First-principles data

TiAlN2 (001) [rock salt (100)]/MgO (100) stack, lattice match 2 by r²SCAN+rVV10 -> shortest distance across 1.93 Å, interface dipole 1.06 eV
Ru(0001) on LiGaO2(010) (β-NaFeO2 structure) by r²SCAN+rVV10 -> spacing 1.80 Å
WP2 (111) contact to BaMg2P2 (0001) by r²SCAN+rVV10 with HSE06 band edges (remark: this method failed a lab check: a barrier's change between two metals on one substrate) -> electron barrier 0.581 eV, hole barrier 1.18 eV
1L MoSi2N4 supported on Ni (100) by r²SCAN+rVV10 with HSE06 band edges (remark: this method failed a lab check: a barrier's change between two contacts, against spectra) -> electron barrier 0.00120 eV, hole barrier 2.38 eV
LaGa2 (0001)/ThO2 (111) stack by r²SCAN+rVV10 -> shortest distance across 2.04 Å, interface dipole 1.41 eV
Ta on ZnSe(110) by r2SCAN -> interface energy 0.145 J/m²
Im-3m Li(110) on Pnma Sr3SiO(100) by r²SCAN+rVV10 with HSE06 band edges (remark: this method failed a lab check: a barrier's change between two metals on one substrate) -> electron barrier 0.677 eV, hole barrier 0.00636 eV
ordered ZnSe0.8S0.2 [R3m] by HSE06 -> least vertical distance from the electrons' band to the next, near its edge, in HSE06, up to 5 eV 0.99 eV
rock-salt NbN (100)/BaS3 (001) stack by r²SCAN+rVV10 -> shortest distance across 2.40 Å, interface dipole -1.63 eV
interface of In0.0625Al0.6875Ga0.25N with AlN, strained to AlN (0001) by HSE06 + SOC (remark: this method failed a lab check: barrier for holes) -> hole barrier from the first layer into the second 0.477 eV
HfIr3 (111)/PaIr3 (111) stack by r²SCAN+rVV10 -> work of separation 5.79 J/m², shortest distance across 2.81 Å, contact potential 0.338 eV
ordered Bi2Se1.5S1.5 [R3m], (0001) surface plane by r²SCAN+D4 -> surface energy 0.1 J/m2